Computed values

With DFT (r2SCAN), we obtain for Ti3V2Ge3 (space group No. 193) an energy of formation of -0.68 eV/atom.

Calculations on VFe3Si2 (space group No. 164) with DFT (r2SCAN) yield an energy of formation of -0.32 eV/atom.

Calculations on LiNd6O4(BO3)3F2 (space group No. 15) with DFT (r2SCAN) yield an energy of formation of -3.45 eV/atom.

With DFT (r2SCAN), we obtain for CaHg(CO3)2 (space group No. 148) an energy of formation of -1.73 eV/atom.

Calculations on PdSb3 (space group No. 204) with DFT (r2SCAN) yield an energy of formation of -0.24 eV/atom.

Calculations on Li3CuO2F2 (space group No. 65) with r2SCAN+U+rVV10 yield an energy of formation of -2.19 eV/atom.

Calculations on Pb3TiO5 (space group Pmmn) with DFT (r2SCAN) yield an energy of formation of -1.96 eV/atom.

With r2SCAN+rVV10, we obtain for La2GeCl2 (space group R-3m) an energy of formation of -2.00 eV/atom.

With DFT (r2SCAN), we obtain for cubic perovskite SrNbO3 (space group No. 221) an energy of formation of -3.09 eV/atom.

With rev-vdW-DF2, we obtain for Ba2RhCu (space group P63/mmc) an energy of formation of -0.21 eV/atom.

Calculations on Ga2SbP (space group No. 122) with DFT (r2SCAN) yield an energy of formation of -0.34 eV/atom.

With DFT (r2SCAN), we obtain for Ca2Ni3Si5 (space group Ibam) an energy of formation of -0.60 eV/atom.